First-principles data

formula  method  remark  segregation energy of the defect from the MoSi2 lattice interior (negative = trapped at the boundary) [eV]
diffusion of the interstitial H along the (103)[010] symmetric tilt grain boundary in C11b MoSi2  DFT (PBEsol)  not checked against measurements  0.04